Calculated properties

| Formula | Space group | Case | Theory | Result |
|---|---|---|---|---|
| Na3GdI6 (sodium gadolinium iodide) | C2 | - | PBE+U | calculated band gap on the k-point mesh, which may exceed the true gap (0 if below 0.1 eV) 3.18 eV |
| In2CdMg2SiO8 | Cm | +0.8% biaxial strain in the (001) plane | PBE | atomic volume 12.5 A^3/atom |
| SnGeTe4 | Cmc21 | +1.5% biaxial strain in the (010) plane, other dimensions held | LDA | density of states within about 0.4 eV of the Fermi energy 0.426 states/eV per atom |
| HgPSe2 | R-3m | at 0.5 GPa | PBE+D3 | density of states within about 0.2 eV of the Fermi energy 0.488 states/eV per atom; average band velocity magnitude at EF 6.874 10⁵ m/s |